Simulation summary

Ta₂NbIn₂S₆ (space group C2), neutral vacancy on the indium sublattice, periodic cell with 33 atoms by PBEsol => density of states within about 0.4 eV of the Fermi level 0.353 states/eV per atom
Zn₅Se₄Te (space group Imm2), neutral lithium interstitial defect, periodic cell with 30 atoms by PBEsol => calculated widest gap near the Fermi level 0.921 eV, calculated gap between filled and empty levels 0.000 eV
HfTa₅Ir₁₀ (space group P2/m) by HSE06 => density of states within about 0.4 eV of the Fermi level 0.417 states/eV per atom
beta-ZnP2 (space group P21/c), Hg substituting for Zn (site 2 of 2), 1 in 16 by r2SCAN => lattice constant a 8.849 Å, lattice constant b 7.277 Å, lattice constant c 7.562 Å, mean distance from the doped site to its 4 nearest neighbours 2.533 Å, change in volume per atom 0.987 %
Eu₂Zn₄Si₃Ge (space group Amm2) by HSE06 => density of states within about 0.4 eV of the Fermi level 0.206 states/eV per atom, spin polarisation near the Fermi level 21.07 %, largest spin moment on one atom 6.946 μB
NbPtS₂Te₂, nanosheet by LDA (remark: doubtful) => work function 4.7 eV
IrNiSe₄ (space group C2/m), neutral vacancy on the selenium sublattice (next to 2 Ir and 1 Ni), 36-site supercell, all Δμ = 0 relative to the elemental phases by r2SCAN+D3(BJ) => defect formation energy 1.9 eV
MgCd₂Hg₂Te₅ (space group R3m), (112̄0) facet, 4.6 Å thick film by LDA (remark: doubtful: it includes the strain energy of another functional's geometry) => surface energy 0.4 J/m2
NbSnS₂Se₂ (space group C2/m) by SCAN+rVV10 => volume 24 Å³/atom
Cu₂GeS₃ (copper germanium sulfide) (space group Imm2), copper-site zinc, 1 of 10 replaced by PBEsol => substitution energy -0.3 eV
YbCu₂Si₂ (space group I4/mmm), (100) facet, 3.9 Å thick film by LDA (remark: doubtful) => density of states within about 0.2 eV of the Fermi level 0.594 states/eV per atom
CdZn₃STe₃ (space group Pm), neutral vacancy on the tellurium sublattice (site 6 of 6), periodic cell with 32 atoms by LDA => calculated widest gap near the Fermi level 0.888 eV, calculated gap between filled and empty levels 0.888 eV